Simulation summary

hexagonal As4 Pd6 Y1 (#187) was studied in r²SCAN, where its reflectance dip wavelength equals 490 nm and its reflectivity at the dip wavelength equals 39 %.
MgPdAgZn (F-43m) was studied in r²SCAN, where its reflectance dip wavelength equals 400 nm and its reflectivity at the dip wavelength equals 28 %.
Within r²SCAN, tetragonal Au4 Ca1 Hf1 (#123) is found to have a reflectance dip wavelength of 530 nm and a reflectivity at the dip wavelength of 38 %.
Within r²SCAN, tetragonal Ba1 In2 Sn2 (#139) is found to have a reflectance dip wavelength of 650 nm and a reflectivity at the dip wavelength of 58 %.
Within r²SCAN, V2MnRh (P4/mmm) is found to have a reflectance dip wavelength of 420 nm and a reflectivity at the dip wavelength of 49 %.
Ca2C2At (C2/c) was studied in r²SCAN, where its reflectance dip wavelength equals 650 nm and its reflectivity at the dip wavelength equals 11 %.
tetragonal Ge2 La1 V2 (#139) was studied in r²SCAN, where its reflectance dip wavelength equals 420 nm and its reflectivity at the dip wavelength equals 40 %.
cubic Ag2 Mg1 Y1 (#225) was studied in r²SCAN, where its reflectance dip wavelength equals 420 nm and its reflectivity at the dip wavelength equals 36 %.
orthorhombic Cu4 Dy3 Ge4 (#71) was studied in r²SCAN, where its reflectance dip wavelength equals 540 nm and its reflectivity at the dip wavelength equals 43 %.
tetragonal Ir3 Mg2 Pt1 Si4 (#115) was studied in r²SCAN, where its reflectance dip wavelength equals 550 nm and its reflectivity at the dip wavelength equals 53 %.
Within r²SCAN, cubic Ge6 Lu4 Ru7 (#229) is found to have a reflectance dip wavelength of 460 nm and a reflectivity at the dip wavelength of 44 %.
Within r²SCAN+rVV10, trigonal C1 Zn1 (#164) is found to have a reflectance dip wavelength of 540 nm and a reflectivity at the dip wavelength of 22 %.